Formula & Case & Method & Remark & Result \\
\hline
Ge(001)-(2×1), bare except at the reaction site & reaction Si2H5* → SiH2* + SiH3* (decomposition of an adsorbed fragment; the group's SiH3 moves to a surface Ge atom that is three or more bonds from its site, and its Si atom bonds to a surface Ge atom that is two bonds from its site) at the two atoms of one dimer (Ge-Si2H5 and Ge-H), 2.56 nm² slab cell & r2SCAN+rVV10 & not checked against measurements; the reference surface relaxed to a lower form & ΔE$_{rxn}$, product at the best site found -0.40 eV \\
diamond(111), with one H on each top C atom & etch step (*C)2CH2 → the surface without it + CH2(g) (CH2 leaving; once the site has reacted with 1 H2), 0.88 nm² cell & rev-vdW-DF2//r2SCAN+rVV10 & not checked against measurements; the path was followed in a higher electronic state & reaction energy to the adsorbed products, before desorption 3.88 eV \\
CH$_3$CH(CH$_3$)NCHCH* → CH$_3$C(CH$_3$)NCHCH* + H* on the Al-terminated NiAl(100) surface & - & rev-vdW-DF2 & not checked against measurements & reaction energy at infinite separation of the adsorbed species 0.27 eV \\
the reaction Ti(CH3)2Cp2* → Ti(cyclo[CCHCHCHCH])(CH3)2(Cp)* + H* on Si/Ti-terminated Ti5Si3(0001) & - & RPBE//rev-vdW-DF2 & this method puts whole depositions too far uphill; the program warned about an electronic state; an adsorbate's ring lies on the surface, and has nearly left its metal & reaction energy at infinite separation of the adsorbed species -0.82 eV \\
AlH(CH$_3$)$_2$* → AlH(CH$_3$)* + CH$_3$* on Al-terminated Al$_3$Ti(110) with 3.6 N(CH$_3$)$_2$ nm⁻² preadsorbed & simulation cell of 1.4 nm² in the surface plane & RPBE//rev-vdW-DF2 & this method puts whole depositions too far uphill; the layer rearranges into a higher form than its reference, and a lower one may exist; an adsorbed state may be short-lived; it may split as it lands & reaction energy at infinite separation of the adsorbed species -0.51 eV \\
clean Nb(110) & reaction WF6 → WF5* + F* (dissociative adsorption), 1.23 nm² slab cell & rev-vdW-DF2//r2SCAN+rVV10 & not checked against measurements; other bonds change too & ΔE$_{rxn}$ from the separated reactants to the product -4.62 eV \\
(2×1) Si$_{0.5}$Ge$_{0.5}$(100) with one hydrogen atom chemisorbed on each atom of the surface dimers & etch step H2O2(g) → H2O (near the surface, with no covalent bond to it) + O (on the site's neighbour Ge and a further Ge), with the surface's Ge-Ge parted (the first reaction of H2O2 near the Si-Ge back bond of (*Ge)(*GeH)(*Si)SiH), near the site: one Ge that starts bonded to Si at 2.40, Ge at 2.43, Ge at 2.45 and Ge at 2.45 Å, 1.22 nm² cell & rev-vdW-DF2//r2SCAN+rVV10 & not checked against measurements; a structure isn't fully relaxed; one random arrangement of the alloy & reaction energy ΔE$_r$ (product relative to isolated reactants) -1.69 eV \\
decomposition of SiHCl$_3$* to SiHCl$_2$* + Cl* over silicon-terminated tetragonal MoSi$_2$(112) with preadsorbed molybdenum (19.4 atoms/nm²) & simulation cell of 1.24 nm² in the surface plane & RPBE//rev-vdW-DF2 & not checked against measurements; an adsorbed state may be short-lived; it may split as it lands; the surface itself rearranges; the layer rearranges into a lower form than its reference; a pose with a barely broken bond is lower & reaction energy at infinite separation of the adsorbed species -3.24 eV \\
the reaction Si2H6* + I* → SiH3SiH2* + HI* on Mo(110) precovered with 5.3 I per nm² & 1.12 nm² cell & rev-vdW-DF2 & not checked against measurements; an adsorbed state may be short-lived; only a state on top of the layer, and a chemisorbed one may have been missed; it may split as it lands; the layer rearranges into a higher form than its reference, and a lower one may exist; an adsorbate has partly split & reaction energy at infinite separation of the adsorbed species -0.36 eV \\
reaction Ru(acac)2(CO)2* → Ru(CH3C(O)CHC(CH2)O)(acac)(CO)2* + H* on Al/Ru-terminated RuAl(110) & acac: acetylacetonate & rev-vdW-DF2 & this method puts whole depositions too far uphill & reaction energy at infinite separation of the adsorbed species -1.20 eV \\
reaction Hf(CH3O)(MeCp)2* → Hf(CH3O)(MeCp)* + (MeCp)* on Hf/N-terminated HfN(100) & - & RPBE//rev-vdW-DF2 & this method puts whole depositions too far uphill & reaction energy at infinite separation of the adsorbed species -0.69 eV \\
the reaction Ti(CH3)2(NH3)Cp2* → Ti(CH3)(NH3)Cp2* + CH3* on N/Ti-terminated TiN(100) & - & RPBE//rev-vdW-DF2 & this method puts whole depositions too far uphill & reaction energy at infinite separation of the adsorbed species -0.74 eV \\
reaction Zr(C2H5)CpCl2* → Zr(C2H4)CpCl2* + H* on Al-terminated D023-ZrAl3(110) & - & rev-vdW-DF2 & this method puts whole depositions too far uphill; a bond is so stretched that an adsorbate may be little more than its pieces & reaction energy at infinite separation of the adsorbed species -0.03 eV \\
otherwise clean GaSb(110) & reaction C2H5* + H* → C2H6(g) (recombinative desorption) at two top atoms that face each other across a trough (Ga-C2H5 and Sb-H), 1.58 nm² cell & r2SCAN+rVV10 & not checked against measurements & ΔE$_{rxn}$ (separated products) -0.71 eV; reaction energy to the adsorbed products, before desorption -0.96 eV; energy required to desorb the gaseous product 0.25 eV \\
clean Ta(110) & reaction TaCl5 → TaCl4* + Cl* (dissociative adsorption), 1.23 nm² slab cell & rev-vdW-DF2//r2SCAN+rVV10 & not checked against measurements; other bonds change too & ΔE$_{rxn}$ from the separated reactants to the product -5.61 eV \\
reaction Rh(C2H4)2(Cp)* → Rh(cyclo[CCHCHCHCH])(C2H4)2* + H* on Rh(100) & - & rev-vdW-DF2 & this method puts whole depositions too far uphill; an adsorbate's ring lies on the surface, and has nearly left its metal & reaction energy at infinite separation of the adsorbed species -0.63 eV \\